DFT results

SbFeO3 in R3m, +4.5% uniaxial strain along [1-100], other dimensions held / DFT (LDA) / density of states within about 0.2 eV of the Fermi level 0.699 states/eV per atom / spin polarisation near the Fermi level -67.13 % / largest spin moment on one atom 2.244 μB / energy relative to the unstrained cell 14.71 meV/atom / uniaxial stress, positive in tension 9.039 GPa
CrCo3 in R-3m, #166 / DFT-PBE (remark: doubtful) / density of states within about 0.2 eV of the Fermi level 1.474 states/eV per atom
WMoTe4 in Pm, #6 / r2SCAN+rVV10+SOC (remark: doubtful: it includes the strain energy of another functional's geometry) / formation energy -0.17 eV/atom
Mo2SeTe3 in P3m1, #156 / rev-vdW-DF2 / lattice constant a 3.475 Å / lattice constant c 13.79 Å / density 7.524 g/cm³ / mean distance to the nearest neighbour 2.672 Å
PbSnPSb in R3m / revPBE+D3(BJ) / lowest optical phonon at the zone centre (negative if imaginary) 27.11 cm⁻¹
TiVO4, isolated sheet, ε_biax = +0.8% in plane / DFT-PBEsol / magnetic moment 0.17 μB/atom
HfWCSi in R3m, +1.6% biaxial strain in the (0001) plane, other dimensions held / r2SCAN+rVV10 / density of states within about 0.2 eV of the Fermi level 0.217 states/eV per atom / mean Fermi velocity 3.585 10⁵ m/s
CdHgSSe in P3m1, #156 / DFT (r2SCAN) / volume 27.5 Å³/atom
SnHgTeSe, isolated sheet, -0.75% in-plane uniaxial strain perpendicular to the shortest lattice vector / DFT-PBE / transverse strain in the plane 0.354 %
Pb2Bi in P63/mmc, #194 / DFT-PBEsol (remark: doubtful) / density of states within about 0.2 eV of the Fermi level 0.545 states/eV per atom
Cd2HgTe3 in I-4m2, #119, ε_biax = -0.8% in the (001) plane / PET-OMAD-S (machine-learned potential) (remark: without LO-TO splitting) / highest zone-center phonon 149 cm-1
Ga6Te3Se2S, isolated sheet, uniaxially strained by +6% along a shortest lattice vector, transverse dimensions unchanged / PBE0 / calculated band gap 2.22 eV
GeSiC2 in P3m1, #156 / DFT-PBEsol / formation energy 0.08 eV/atom
Al2AsSb in R3m / DFT (r2SCAN) / electron effective mass 0.13 m_e
In2ZrN2S2 in P-6m2, #187, 8 GPa / DFT-PBE / volume 17.0 Å³/atom
PdNi3Ge2Si2 in Pm, #6, ε_biax = -2% in the (001) plane / DFT-PBE / lattice constant a 5.286 Å / lattice constant b 3.376 Å / lattice constant c 6.060 Å / density 7.429 g/cm³ / mean distance to the nearest neighbour 2.341 Å / shortest distance from Ge to its first shell of neighbours 2.315 Å